DFT results

Compound; Case; Theory; Remark; Result
hydrogenated amorphous silicon carbonitride (SiCN:H) with 39% H (modelled as Si36N22C28H54); reaction Si-CH3 + HF → Si-F + CH4 of one molecule with one Si-CH3 bond, at one 1.86 Å bond picked for a low transition state, with the attacked Si bonded to 2 N and 2 C, and the leaving C to 3 H and 1 Si at angles of 110°, 111° and 112° to the bond; r2SCAN+rVV10; "this method missed its lab check on reaction energies; the glass is a bond-switching model"; "ΔG_rxn (25 °C, gas-phase byproduct, each gas at 1 bar) -1.53 eV; ΔG_rxn (400 °C, gas-phase byproduct, each gas at 1 bar) -1.50 eV; ΔG_rxn (900 °C, gas-phase byproduct, each gas at 1 bar) -1.43 eV"
organosilicate glass (SiCOH) with CH2 as a quarter of its bridges (modelled as Si32C16O48H32); reaction Si-O + HCl → Si-Cl + H-O of one molecule with one Si-O bond, at one 1.63 Å bond picked for a low transition state, with the attacked Si bonded to 2 O and 2 C, and the leaving O to 2 Si at an angle of 134° to the bond; r2SCAN+rVV10; "this method missed its lab check on reaction energies; the glass is a bond-switching model; the attacked bond doesn't fully break"; "ΔG_rxn (25 °C, each gas at 1 bar) 1.19 eV; ΔG_rxn (400 °C, each gas at 1 bar) 1.76 eV; ΔG_rxn (900 °C, each gas at 1 bar) 2.49 eV"
HfSiO₄ glass; reaction Si-O + H2O → Si-OH + H-O of one molecule with one Si-O bond, attack at the Si of one SiO4 unit, 1.68 Å bond picked for low final-state energy, leaving O shared by 2 Si with a bridging angle of 130°; r2SCAN+rVV10; "this method missed its lab check on reaction energies; a learned potential made the glass; other bonds change too; the search is unsure in glasses with a metal"; "ΔG_rxn (25 °C, each gas at 1 bar) -0.43 eV; ΔG_rxn (400 °C, each gas at 1 bar) 0.20 eV; ΔG_rxn (900 °C, each gas at 1 bar) 1.01 eV"
SiOCN (amorphous, 11 at% H, model formula Si₄₀O₄₀N₁₈C₁₀H₁₄); reaction Si-O + HF → Si-F + H-O of one molecule with one Si-O bond, one site selected for low final-state energy, d(Si–O) = 1.64 Å, ∠Si–O–Si = 144°, attacked Si with 3 O and 1 C neighbors, leaving O with 2 Si; r2SCAN+rVV10; "this method missed its lab check on reaction energies; the glass is a bond-switching model"; "ΔG_rxn (25 °C, each gas at 1 bar) -0.92 eV; ΔG_rxn (400 °C, each gas at 1 bar) -0.37 eV; ΔG_rxn (900 °C, each gas at 1 bar) 0.34 eV"